Simulation summary

- C15 HfCo<sub>2</sub>, uniaxial strain ∥ [001]: +1%: GGA-PBE crystal density 11.98 g/cm^3, mean NN distance 2.570 Å, shortest Hf–neighbor distance in the first coordination shell 2.852 Å, largest Hf–ligand distance in the first coordination shell 2.988 Å, mean transverse normal strain -0.311 %